Calculations on ordered K2NaP0.5As0.5 in P-6m2 with PBEsol yield a formation energy of -0.3 eV per atom.
With PBEsol, we obtain for MnFe3Ni2Ge2 in Fmmm a density of states within about 0.4 eV of the Fermi level of 0.699 states/eV per atom, a spin polarisation near the Fermi level of -28.36 %, a shear modulus (Hill average) of 71.10 GPa, a Young's modulus (Hill average) of 191.1 GPa, a highest zone-centre vibration of the computed cell of 305.2 cm⁻¹ and a largest spin moment on one atom of 2.623 μB.
With r2SCAN, we obtain for BaAg2Pb2 in I4/mmm a density of states within about 0.2 eV of the Fermi level of 0.370 states/eV per atom.
Calculations on copper(II) molybdate-III in P-1 with r2SCAN (remark: not the ground state) yield a theoretical band gap of 0.7 eV.
With PBEsol, we obtain for GaAl2N3 in I-4m2 (+2.4% uniaxial strain along [100]) a volume of 11 Å³ per atom.
Calculations on ZrTa3Ge2 in Fmm2 with PET-OMat-S (machine-learned potential) yield a shear modulus (Hill average) of 90.62 GPa, a Young's modulus (Hill average) of 231.8 GPa, a Poisson's ratio (Hill average) of 0.279, a longitudinal speed of sound in a polycrystal of 4.923 km/s, a transverse speed of sound in a polycrystal of 2.726 km/s and an elastic Debye temperature of 347.0 K.
With MACE-MPA-0 (machine-learned potential), we obtain for AgAlSTe in I2_12_12_1 (remark: without LO-TO splitting) a highest zone-center phonon frequency of 375 cm⁻¹.
Calculations on RuNi in R-3m with CHGNet 0.3.0 (machine-learned potential) yield a lowest optical phonon at the zone centre (negative if imaginary) of -28.21 cm⁻¹.
With LDA, we obtain for Cu2Sb-type MnAlGe in P4/nmm a net magnetic moment of 0.7 μB per atom. In experiments on it, the saturation moment per atom is 0.567 μB (Cu2Sb type, spontaneous moment).
Calculations on B2 rhodium aluminide in Pm-3m (under biaxial strain of -3% in the (110) plane) with r2SCAN+rVV10 yield a theoretical band gap of 0.0 eV.
With PBEsol, we obtain for vanadium aluminum carbide MAX phase in P6_3/mmc (under biaxial strain of -1.5% in the (11-20) plane) a lowest optical phonon at the zone centre (negative if imaginary) of 115.5 cm⁻¹.
Calculations on YScIn2N4 in I4/mmm (at 16 gigapascals) with HSE06 yield a lowest optical phonon at the zone centre (negative if imaginary) of 144.8 cm⁻¹.